With PBEsol+DMFT at 600 K with a fixed double counting, we obtain for Fe2RhPdAl4 (R-3m, No. 166) (double counting: fixed, bands: pbesol, kelvin: 600) a proportion of states on the magnetic ions at the poorer edge of the DMFT band gap, defined as 0 if the gap is absent or set by a broad band of 0.00 %. With r2SCAN, we obtain for Ti4BeN2 (Cmcm, No. 63) a formation energy per atom of -1.28 eV/atom. With PBEsol, we obtain for Ni3Pd4Zn (P4/mmm, No. 123) a B0 of 197 GPa. Calculations on BiMoO3 (P21/c) with r²SCAN+rVV10 (remark: the magnetic order is undecided) yield a net magnetization of 0.02 μB per atom.